DFT results

compound; system; functional; remark; mean initial-state O 1s binding-energy shift (relative to the same atoms without the defect) [eV]
amorphous-phase InGaZnO4; "11 non-hydroxyl O atoms (those within 4 Å of the defect) at interstitial H (charge +1; as a hydroxyl; nearest metals Zn at 2.3 Å, In at 2.5 Å, Zn at 2.6 Å, Ga at 2.6 Å and Zn at 2.8 Å)"; r²SCAN; "not checked against measurements; a learned potential made the glass; without the cell's charged background, about 0.2 eV higher per unit of positive charge"; 0.11